{"formula": "Li2PdSi (001)", "sg": "P4_2/mmc, #131", "xc": "r2SCAN", "surface energy [J/m2]": 0.92}
{"formula": "Ca3YGe2SbTeO14", "sg": "Pmna, #53", "case": "start: r²SCAN, carriers: holes", "xc": "G₀W₀@r²SCAN", "single-shot GW effective mass of holes in the lightest direction [m0]": 1.62, "hole mass m_h at the G_0W_0 level (max. over directions) [m0]": 5.40, "assured m*_DOS,h (G₀W₀) [m0]": 2.98, "G0W0 Fermi surface complexity factor for holes": 2.0, "assured hole Fermi-surface complexity factor N_v*K* at the G₀W₀ level": 1.9}